the asymmetric 69° grain boundary (-3 -7 5)/(3 -1 11) in L10 TiAl; LAK + Landauer transport (remark: the same calculation in r2SCAN missed its lab check on pure metals' clean boundaries; without spin, though a magnetic state lies lower); specific resistance (resistance × area) 1.88 fΩ m²; mean electron reflectivity seen from the (-3 -7 5) grain 62.2 %; mean electron reflectivity seen from the (3 -1 11) grain 57.9 %; Landauer–Büttiker conductance per unit area 0.3195 ×10¹⁵ S/m²
the (32-53) twin boundary in WC-type WC; PBEsol+SOC + Landauer transport (remark: the same calculation in r2SCAN missed its lab check on pure metals' clean boundaries); specific resistance (resistance × area) 6.10 fΩ m²; average probability of electron reflection 62.9 %; Landauer–Büttiker conductance per unit area 0.1032 ×10¹⁵ S/m²
the bcc Mo(001) / 6.7 N atoms per nm² / bcc Mo(001) junction, listed from the bottom up, close-packed rows parallel; LAK + Landauer transport (remark: the same calculation in r2SCAN missed its lab check on sharp joins of pure metals; an idealized interface); specific resistance (resistance × area) 1.36 fΩ m²; average probability of electron reflection 62.2 %; Landauer–Büttiker conductance per unit area 0.4563 ×10¹⁵ S/m²
7 atomic planes of B1 TaN(111), N-terminated, between CsCl-type IrAl(110) electrodes, written from the bottom layer up, lattice-matched with 8:12:8 surface cells, strains up to 3.2%, close-packed rows misoriented by 7° at the lower interface and 7° at the upper; PBEsol + Landauer transport (remark: the same calculation in r2SCAN missed its lab check on sharp joins of pure metals; an idealized interface; a form of nearly equal energy has another resistance; a layer is distorted or partly rebuilt; this functional has a lower form; tunneling, so only an order of magnitude); specific resistance (resistance × area) 351 fΩ m²; average probability of electron reflection 99.1 %; Landauer–Büttiker conductance per unit area 0.002824 ×10¹⁵ S/m²
Ti-terminated C49 TiSi2(010) / 8 Cl atoms per nm² / Si2-terminated C49 TiSi2(010) junction, sequence from the lowest layer up, close-packed atomic rows parallel to each other; r2SCAN + Landauer transport (remark: this method missed its lab check on sharp joins of pure metals; an idealized interface); specific resistance (resistance × area) 153 fΩ m²; average probability of electron reflection 97.1 %; Landauer–Büttiker conductance per unit area 0.006327 ×10¹⁵ S/m²
the Σ13 (510)[001] symmetric tilt grain boundary in fcc Ag; PBEsol + Landauer transport (remark: the same calculation in r2SCAN missed its lab check); specific resistance (resistance × area) 0.134 fΩ m²; average probability of electron reflection 10.4 %; Landauer–Büttiker conductance per unit area 0.7755 ×10¹⁵ S/m²
the Σ31 (51-60) twin boundary in WC-type TaN; LAK + Landauer transport (remark: the same calculation in r2SCAN missed its lab check on pure metals' clean boundaries; a lower structure may exist; sensitive to the cell, as the crystal has few channels); specific resistance (resistance × area) 335 fΩ m²; average probability of electron reflection 90.6 %; Landauer–Büttiker conductance per unit area 0.002706 ×10¹⁵ S/m²